We ran TASK on an Al vacancy near the interface of SiO2 on the polar faces of Al0.25Ga0.75N (5.9 Å into the Al0.25Ga0.75N from interface 1, the metal face, (0001), of Al0.25Ga0.75N against SiO2, at a site bonded to 4 N) (remark: one site in one model; not converged with the cell's size; an unsure charge correction; the same calculation in HSE06 missed its lab check) and found that its -1/-2 trap level above the Al0.25Ga0.75N valence band edge is 1.12 eV and its -2/-3 trap level above the Al0.25Ga0.75N valence band edge is 1.63 eV.
When an N vacancy near the interface of a Si3N4 layer on the polar faces of Al0.25Ga0.75N (amorphous Si3N4 on Al0.25Ga0.75N(0001) (metal polarity), interface 1, 1.5 Å into the Si3N4, site with 1 bonds to Ga and 2 to Si) is calculated with HISS (remark: one site in one model; a metastable level in HSE06; the defect moves or rebonds away from this site; not converged with the cell's size; the same calculation in HSE06 missed its lab check), the +1/0 trap level above the Al0.25Ga0.75N valence band edge is 3.28 eV and the 0/-1 trap level above the Al0.25Ga0.75N valence band edge is 2.72 eV.